Computed values

r2SCAN predicts that SrSn4 (#74) has a density of electronic states at ε_F of 0.44 per eV per atom. r2SCAN gives 6H-perovskite Ba3EuRu2O9 a density of electronic states at ε_F of 0.37 per eV per atom. r2SCAN predicts that UPuFeRu (#216) has a density of electronic states at ε_F of 0.88 per eV per atom. r2SCAN predicts that Cu3Au13 (#38) has a density of electronic states at ε_F of 0.27 per eV per atom. r2SCAN predicts that CoIrPd (#59) has a density of electronic states at ε_F of 0.91 per eV per atom. r2SCAN gives Ti4RuBi2 (I4/mcm) a density of electronic states at ε_F of 0.47 per eV per atom. r2SCAN gives La3PtSi3 (#44) a density of electronic states at ε_F of 0.58 per eV per atom. r2SCAN predicts that Sc3Rh2In4 (#174) has a density of electronic states at ε_F of 0.45 per eV per atom. r2SCAN predicts that Sc4AsSe2S (#10) has a density of electronic states at ε_F of 0.48 per eV per atom. r²SCAN+rVV10 gives La6SnAs2Se3 (#12) a density of electronic states at ε_F of 0.35 per eV per atom. r2SCAN predicts that PaPuP2 (#166) has a density of electronic states at ε_F of 0.68 per eV per atom. r²SCAN+rVV10 predicts that Ba6BiTe2I3 (#12) has a density of electronic states at ε_F of 0.38 per eV per atom. r2SCAN gives La8Zn2Sn (#12) a density of electronic states at ε_F of 0.94 per eV per atom. r2SCAN gives Ta5Mo4Ni (#123) a density of electronic states at ε_F of 0.67 per eV per atom. r2SCAN predicts that VCoGa (#189) has a density of electronic states at ε_F of 0.40 per eV per atom. r2SCAN gives TmNi2B2C (I4/mmm) a density of electronic states at ε_F of 0.55 per eV per atom.